1. gaseous GeCl3(NMe2), name: trichloro(dimethylamino)germane: ωB97X-D3(BJ) maximum bond angle θ(Cl-Ge-N) 113 °